DFT-HSE06 gives Sn2CdMg3O6 (P4mm) (remark: doubtful: it includes the strain energy of another functional's geometry) a formation energy per atom of -1.6 eV per atom.
rev-vdW-DF2 predicts that Bi2CuAuO2S2 (P-4m2) has a formation energy per atom of -0.7 eV per atom.
DFT-r2SCAN predicts that Ga2CuRh4Fe (P4/mmm) has a formation energy per atom of -0.5 eV per atom.
rSCAN gives Ag3C (P6_322) a formation energy per atom of 1.0 eV per atom.
rSCAN gives ordered ZnS0.6Se0.4 (Cm) (remark: doubtful: it includes the strain energy of another functional's geometry) a formation energy per atom of -0.9 eV per atom.
rev-vdW-DF2 gives PdTaTe4 (Cm) a formation energy per atom of -0.3 eV per atom.
DFT (LDA) predicts that AgAlSeSO8 (C2/m) (C2/m order with 100% unlike pairs) (remark: doubtful: it includes the strain energy of another functional's geometry) has a formation energy per atom of -1.4 eV per atom.
DFT (LDA) predicts that Ge2Sb2Te3S2 (Cm) has a formation energy per atom of -0.1 eV per atom.
SevenNet-l3i5 (machine-learned potential) predicts that W2TaS2Se4 (P3m1) (remark: doubtful: it includes the strain energy of another functional's geometry) has a formation energy per atom of -0.7 eV per atom.
PET-OMat-S (machine-learned potential) predicts that VB4 (Immm) has a formation energy per atom of -0.3 eV per atom.
DFT-r2SCAN predicts that Co13Ir3 (Cmm2) (remark: doubtful: it includes the strain energy of another functional's geometry) has a formation energy per atom of 0.0 eV per atom.
DFT-r2SCAN gives TaMoIr2Co4 (Amm2) a formation energy per atom of -0.2 eV per atom.
PET-MAD-S 1.6 (machine-learned potential) predicts that NbMoSe2Te2 (P3m1) (remark: doubtful: it includes the strain energy of another functional's geometry) has a formation energy per atom of -0.5 eV per atom.
DFT-PBEsol predicts that Cu2GeS2Te (Imm2) has a formation energy per atom of -0.3 eV per atom.
MACE-MPA-0 (machine-learned potential) predicts that Cu2YMg (P6_3/mmc) has a formation energy per atom of -0.2 eV per atom.
DFT-r2SCAN gives LiCo2Zr2 (Immm) a formation energy per atom of -0.1 eV per atom.
DFT (LDA) gives ordered Ta0.5Nb0.5B2 (Cmmm) (remark: doubtful: it includes the strain energy of another functional's geometry) a formation energy per atom of -0.8 eV per atom.
MACE-MPA-0 (machine-learned potential) gives Zn2CdMgSe4 (I-42m) a formation energy per atom of -0.8 eV per atom.
WC gives Sr2PbS3 (Immm) a formation energy per atom of -1.8 eV per atom.
DFT-r2SCAN predicts that GaSc3 (Pm-3m) has a formation energy per atom of -0.3 eV per atom.
DFT-PBEsol predicts that In5SiS4 (I4/m) has a formation energy per atom of -0.4 eV per atom.
DFT-PBEsol predicts that Zn2Hg3Se2Te3 (Imm2) has a formation energy per atom of -0.3 eV per atom.
MACE-MPA-0 (machine-learned potential) predicts that LaAuS2 (Pnnm) has a formation energy per atom of -1.4 eV per atom.
DFT-HSE06 gives Al2Cu3Ir2Nb (P3m1) (remark: doubtful: it includes the strain energy of another functional's geometry) a formation energy per atom of -0.4 eV per atom.
DFT-PBEsol predicts that Al3Co2Cu (I4/mmm) has a formation energy per atom of -0.5 eV per atom.
DFT-r2SCAN gives BaCa3Te4 (Cmmm) a formation energy per atom of -1.9 eV per atom.
PET-OMat-S (machine-learned potential) predicts that YAu3Si2 (P6/mmm) has a formation energy per atom of -0.3 eV per atom.
DFT (LDA) predicts that InNa5F8 (C2/m) (remark: doubtful: it includes the strain energy of another functional's geometry) has a formation energy per atom of -2.9 eV per atom.
DFT (LDA) gives Pd2Pt7La3 (R-3m) (remark: doubtful: it includes the strain energy of another functional's geometry) a formation energy per atom of -0.9 eV per atom.
DFT-r2SCAN predicts that NiCo5Ti6 (Immm) has a formation energy per atom of -0.4 eV per atom.
DFT-HSE06 predicts that MoCr4Ti2Ta (Pmmm) has a formation energy per atom of 0.7 eV per atom.
SevenNet-0 (machine-learned potential) predicts that Y3Ag4SbO4S4 (I4mm) has a formation energy per atom of -1.6 eV per atom.